Calculated properties

At the LDA level, a bilayer of GaSe-type GaInS2 (S-Ga-In-S from the bottom) on HfSe2 midway between AbC AbbA and AbC BccB stacking (sites lettered from the bottom, anions in capitals, strained to a common lattice) (remark: not checked against measurements) shows an energy relative to AbC AbbA stacking of 30.97 meV per unit cell, an interlayer spacing between the facing atomic planes of 3.071 Å and an electrostatic potential step (vacuum above minus below) of -335.1 mV.
At the r2SCAN+rVV10 level, a bilayer of GaSe-type Ga2SeTe (Se-Ga-Ga-Te from the bottom) on ZrSe2 in AbC CaaC stacking (sites lettered from the bottom, anions in capitals, strained to a common lattice) (remark: not checked against measurements) shows an energy relative to AbC AbbA stacking of 82.32 meV per unit cell, an interlayer spacing between the facing atomic planes of 3.820 Å and an electrostatic potential step (vacuum above minus below) of 464.5 mV.
At the r2SCAN+rVV10 level, a bilayer of GaSe-type Ga2SSe (Se-Ga-Ga-S from the bottom) on SnS2 with its upper layer shifted 7/12 of the cell's long diagonal from AbC CaaC stacking (sites lettered from the bottom, anions in capitals, strained to a common lattice, AbC AbbA is at 1/3) (remark: not checked against measurements) shows an energy relative to AbC AbbA stacking of 6.48 meV per unit cell, an interlayer spacing between the facing atomic planes of 3.264 Å and an electrostatic potential step (vacuum above minus below) of -164.3 mV.
According to r2SCAN+rVV10, a parallel bilayer of GaSe-type AlSe on SnS2 with its upper layer shifted 7/12 of the cell's long diagonal from AbC CaaC stacking (sites lettered from the bottom, anions in capitals, strained to a common lattice, AbC AbbA is at 1/3) (remark: not checked against measurements) has an energy relative to AbC AbbA stacking of 7.00 meV per unit cell, an interlayer spacing between the facing atomic planes of 3.282 Å and an electrostatic potential step (vacuum above minus below) of 78.4 mV.
At the r2SCAN+rVV10 level, a bilayer of GaSe-type GaInS2 (S-Ga-In-S from the bottom) on PtSe2 with its upper layer shifted 5/6 of the cell's long diagonal from AbC CaaC stacking (sites lettered from the bottom, anions in capitals, strained to a common lattice, AbC AbbA is at 1/3) (remark: not checked against measurements) shows an energy relative to AbC AbbA stacking of 50.21 meV per unit cell, an interlayer spacing between the facing atomic planes of 3.540 Å and an electrostatic potential step (vacuum above minus below) of -342.4 mV.
According to rev-vdW-DF2, a bilayer of GaSe-type Ga2SeTe (Se-Ga-Ga-Te from the bottom) on SnSe2 midway between AbC AbbA and AbC BccB stacking (sites lettered from the bottom, anions in capitals, strained to a common lattice) (remark: not checked against measurements; rough, as the gap is nearly or fully closed; sensitive to the choice of valence shells) has an energy relative to AbC AbbA stacking of 25.93 meV per unit cell and an interlayer spacing between the facing atomic planes of 3.186 Å.